Calculated properties

Calculations on (100) cleavage with Zn replacing Cu atoms at the fracture plane in copper in Fm-3m (3.92 Zn per nm² or 1 per 4 primitive cells of the plane, neutral cell, cut between atomic planes 1.79 Å apart) with DFT-r2SCAN yield a decohesion stress at 2.2 Å opening without atomic relaxation of 4.70 GPa.